Crystal & Symmetry & Case & Theory & Remark & Result \\
\hline
Ir3V & Pm-3m & - & PBEsol + Boltzmann transport with electron-phonon scattering & the same calculation in r2SCAN missed its lab check on Hall coefficients for a constant mean free path & ordinary weak-field Hall coefficient at 295 K (negative if electron-like) 2.97 ×10⁻¹⁰ m³/C; phonon-limited Hall mobility at 295 K 27 cm²/(V s) \\
elementary step CH3NC(CH3)NCH* + * → CH3NC(CH3)NC* + H* on Ru(10-15) & - & - & RPBE//rev-vdW-DF2 & not checked against measurements & reaction energy (each species adsorbed separately) -0.65 eV \\
gaseous AuCl(CO) & - & name: carbonylchlorogold & B2GP-PLYP-D3(BJ)//ωB97X-D3(BJ) & not checked against measurements & vertical ionization energy 10.42 eV; adiabatic ionization energy 10.41 eV; vertical electron affinity 0.40 eV; adiabatic electron affinity 0.76 eV; anion vertical detachment energy 1.79 eV \\
CoSi2(111) without adsorbates, its outer trilayer consisting of one Co plane between two Si planes & - & F atom (bonded to Si of the surface; one of 3 alike) of reacted SF4 (split into FS (on Co and Si) and 3 × F (on Si)), areal coverage of 0.91 per square nanometer & r2SCAN+rVV10 & other products may be lower & bond length F-Si (to the surface) 1.60 Å; height above the adsorbate-free surface's top heavy atom 1.4 Å \\
CoCp(CO)2 adsorbed on bare monoclinic HfO2(-111) & - & coverage 0.76 per nm², intact & r2SCAN+rVV10 & not checked against measurements & adsorption energy (negative if bound) -1.62 eV \\
RhSi & Pnma & H_i migration, at the top of the highest barrier on the 3D diffusion pathway, 1 Rh and 1 Si neighboring H & r2SCAN & - & vibrational energy ħω of H in the fixed host (lower of two modes across the path) 97 meV; vibrational energy ħω of H in the fixed host (higher of two modes across the path) 206 meV \\
decomposition of chemisorbed or physisorbed HCN to surface-bound CN and H on Al/Ir-terminated IrAl(110) & - & - & harmonic transition-state theory on rev-vdW-DF2 & this method missed its lab check on barriers & log10 of the forward rate constant in s⁻¹ (200 °C) 4.8; log10 of the forward rate constant in s⁻¹ (300 °C) 6.3; log10 of the forward rate constant in s⁻¹ (400 °C) 7.4; log10 of the backward rate constant in s⁻¹ (300 °C, per site at unit coverages) 1.0; log10 of the reaction probability per collision from the gas (300 °C) -0.2 \\
B19 MoIr & Pmma & averaged over orientations, single crystal with fully diffuse surfaces & r2SCAN + a Boltzmann size-effect model & not checked against measurements; its bulk resistivity comes from a calculation that missed its lab check; the phonons aren't converged & thin-film resistivity at 295 K (5 nm thick) 18.6 μΩ cm; thin-film resistivity at 295 K (10 nm thick) 14.9 μΩ cm; thin-film resistivity at 295 K (20 nm thick) 13.0 μΩ cm; thin-film resistivity at 295 K (50 nm thick) 11.9 μΩ cm \\